DFT results

Task: estimate the r2SCAN result for MnRh2Ga3 (P-3m1).
Answer: cell volume per atom 13.9 Å³/atom

Q: What does r2SCAN give for monoclinic MgMn3Au2Te12 (#6)?
A: The cell volume per atom is 29.2 Å³/atom.

Q: What does r2SCAN+rVV10 give for CdBe4Te5 (Imm2)?
A: The cell volume per atom is 24.5 Å³/atom.

Task: estimate the r2SCAN result for Sr15AcCr15AtO64 (P-4).
Answer: cell volume per atom 14.1 Å³/atom

Task: estimate the r2SCAN result for LaRu3RhAs12 (R-3).
Answer: cell volume per atom 18.4 Å³/atom

Q: What does r2SCAN give for monoclinic In31TcO31N (#8)?
A: The cell volume per atom is 18.2 Å³/atom.

Q: What does r2SCAN give for monoclinic ScAg3Hg2 (#12)?
A: The cell volume per atom is 19.2 Å³/atom.

Q: What does r2SCAN give for cubic Mo3As (#223)?
A: The cell volume per atom is 15.0 Å³/atom.

Q: What does r2SCAN+rVV10 give for monoclinic GdBi10CrGe12Te36 (#5)?
A: The cell volume per atom is 33.6 Å³/atom.

Task: estimate the r2SCAN result for cubic La2NiSn6 (#225).
Answer: cell volume per atom 25.7 Å³/atom

Q: What does r2SCAN give for monoclinic BaCaCoN2 (#12)?
A: The cell volume per atom is 19.1 Å³/atom.

Task: estimate the r2SCAN result for Mo6Se7 (P1).
Answer: cell volume per atom 24.0 Å³/atom